Task: estimate the r2SCAN result for wurtzite Al₀.₇₅Sc₀.₂₅N alloyed with La at 8.33% of the cation sites (stress-free, Al₃₂Sc₁₂La₄N₄₈ SQS supercell, one configuration, monodomain) (remark: not checked against measurements).
Answer: 33 component of the piezoelectric stress tensor e 2.20 C m⁻², 31 component of the piezoelectric stress tensor e -0.62 C m⁻², 15 component of the piezoelectric stress tensor e -0.42 C m⁻² and e31,f -1.72 C m⁻²

Task: estimate the PBEsol + Landauer transport result for H at the Σ5 (210)[001] symmetric tilt grain boundary of Cu (fcc) (interstitial solute, areal density 7.0 nm⁻²) (remark: the same calculation in r2SCAN missed its lab check on pure metals' clean boundaries).
Answer: solute contribution to the specific grain boundary resistance 0.135 fΩ m², resistance–area product (RA) 0.275 fΩ m², mean electron reflection probability 24.2 % and specific Landauer conductance (per unit area) 0.8795 ×10¹⁵ S/m²

Q: What does rev-vdW-DF2 give for the band of the twist of NH2 bonded to two Si (mixed with the Mo-N stretch of N bonded to Mo and Si; one mode per cell) at the reacting site after the step N-H* + MoCl5 → N-MoCl4* + HCl on (0001) surface of β-Si₃N₄ bearing 6.0 NH₂ and 6.0 NH per square nanometer (in-plane cell area of 1.5 nm²) (remark: not checked against measurements; the product may have lower forms)?
A: The infrared intensity I⊥ (per cell, field perpendicular to the surface plane) is 33 km/mol.

Q: What does a mean-field microkinetic model on rev-vdW-DF2 (worse than guessing on published processes) give for thermal ALD Ir on Ir(111), pulse sequence IrF₆ → 1,3-cyclohexadiene (doses: 10 Pa for 2 s then 100 Pa for 10 s, with 5 s purges, chd: 1,3-cyclohexadiene) (remark: this model missed its lab check; no growth of Ir, with solid IrF3 favoured; that may be false, as this functional puts deposition too far uphill)?
A: The net Ir loading per cycle at T = 400 °C is 0.00 atoms/nm².